Computed values

## thenardite-type Cd2SiO4
DFT-r2SCAN results
clamped-ion dielectric permittivity ε(∞): 3.67
wavenumber of the lowest optical phonon at the Γ point: 72 1/cm
frequency of the highest optical mode at the Γ point (LO–TO splitting included): 970 1/cm

## Zn2SrK2O4 (Pnna, No. 52)
DFT-HSE06 results
computed direct band gap: 3.77 eV
computed E_gap with SO coupling: 3.76 eV

## MoZrO4 (P2/c, No. 13)
r²SCAN+U+rVV10 results
computed direct band gap: 1.42 eV

## AgPd14Sb (I4/mmm, No. 139)
DFT-r2SCAN results
shear elastic modulus: 41 GPa
modulus of elasticity: 115 GPa

## (10-1)-oriented Sn5Co3Si surface (C2/m, No. 12)
DFT-r2SCAN results
work function Φ: 4.49 eV

## Y2P4O13 (C2221)
r²SCAN+rVV10 results
net magnetic moment μ: 0.00 μB per atom

## MgCo6Ge6 (P6/mmm), (10-11) surface
RPA, on RPBE's structures results
CO adsorption energy (RPA): -1.46 eV

## TiMnSr2O5 (Ima2, No. 46)
r²SCAN+U results
maximum magnetic moment on an individual atom: 3.93 μB
saturation magnetization: 0.00 T
min(E_non-FM) − EFM: -40 meV per magnetic atom

## MnRh2O4 (Fd-3m)
DFT-HSE06 results
ΔEf: -1.28 eV per atom

## Ga8AsP7Se32 (I222, No. 23)
DFT-HSE06 results
computed VBM–CBM gap: 2.07 eV

## Ni8Fe3 (C2/m, No. 12)
DFT-r2SCAN results
ΔEf: -0.10 eV per atom

## CuGeAsTe (R3m, No. 160)
r²SCANh results
net magnetic moment μ: 0.00 μB per atom